{"formula": "K3 Sb2", "sg": "C2/c, #15", "xc": "r²SCAN", "min. internuclear distance [angstrom]": 2.798}
{"formula": "Ag4 S2 Si1 Sn1 Te4", "sg": "Cm, #8", "xc": "MS-B86bl", "50th-percentile optical transition energy [eV]": 2.286, "mixing enthalpy with respect to Cmc21 Ag₂SnSTe₂ and Cmc21 Ag₂SiSTe₂ [meV per atom]": -6.516}
{"formula": "Ba1 Br5 Cs1 Li2", "sg": "P4/mmm, #123", "case": "La_Ba defect, 1 out of 4", "xc": "HSE", "theoretical max. energy gap near EF [eV]": 4.383, "theoretical energy gap between occupied and unoccupied states [eV]": 0.606, "total magnetization of the cell [μ_B]": 1, "highest spin moment of any atom [μ_B]": 0.492}
{"formula": "CN5H4Cl", "sg": "Cc", "xc": "DSH", "theoretical max. energy gap near EF [eV]": 7.829, "theoretical energy gap between occupied and unoccupied states [eV]": 7.829}
{"formula": "N1 O2 Zr6", "sg": "Pnnm, #58", "case": "(001) surface plane, 4.9 Å thick", "xc": "HSE", "remark": "doubtful: it includes the strain energy of another functional's geometry", "specific surface energy [J/m²]": 1.74}
{"formula": "Ru1 Ta6 W5", "sg": "Immm, #71", "case": "neutral v_W defect (site 1 of 3), 24-atom supercell", "xc": "HSE", "DOS within ~0.4 eV of EF [states/eV per atom]": 0.569}
{"formula": "C38-type MnAlGe", "case": "Cu_Mn defect, 1 out of 8", "xc": "PET-OMat-S (machine-learned potential)", "substitution energy E_sub [eV]": 0.74}
{"formula": "Ti4Ir3", "sg": "P63/m", "case": "(0001) surface, 11.0 Å film", "xc": "GGA-PBEsol", "specific surface energy [J/m²]": 2.41}
{"formula": "Ba4 S1 Se3", "sg": "R3̄m, #166", "xc": "HISS", "electron effective mass [m_e]": 0.41}
{"formula": "LaYGa2", "sg": "P4/mmm", "case": "(110) surface, 15.3 Å film", "xc": "HSE", "remark": "doubtful: it includes the strain energy of another functional's geometry", "specific surface energy [J/m²]": 0.99}
{"formula": "As4 Hf2 Ni1 Pd3 Zr1", "sg": "Cm, #8", "xc": "optB88-vdW", "remark": "doubtful: it includes the strain energy of another functional's geometry", "mixing enthalpy with respect to I4̄2m Hf₂ZrNi₄As₄ and I4̄2m Hf₂ZrPd₄As₄ [meV per atom]": 0.326}
{"formula": "PdIrTe3", "sg": "Cmc21", "case": "(110) surface, 8.0 Å film", "xc": "HSE", "remark": "doubtful: it includes the strain energy of another functional's geometry", "specific surface energy [J/m²]": 0.65}
{"formula": "La2 Se3", "sg": "R3̄c, #167", "xc": "GGA-PBEsol", "average volume per atom [Å³/atom]": 32.4}
{"formula": "Hf1 Pd1 Rh1 Sn1", "sg": "F4̄3m, #216", "xc": "DFT-LDA", "remark": "doubtful: it includes the strain energy of another functional's geometry", "formation energy per atom [eV per atom]": -0.73}
{"formula": "A15 Nb₃Si", "case": "Au_Si defect, 1 out of 8", "xc": "r2SCAN-L", "DOS within ~0.4 eV of EF [states/eV per atom]": 1.031}
{"formula": "Cu1 Mn2 Sn2", "sg": "P2/c, #13", "xc": "r²SCAN", "DOS within ~0.4 eV of EF [states/eV per atom]": 0.528, "spin polarization around the Fermi energy [%]": -30.38, "highest spin moment of any atom [μ_B]": 3.596}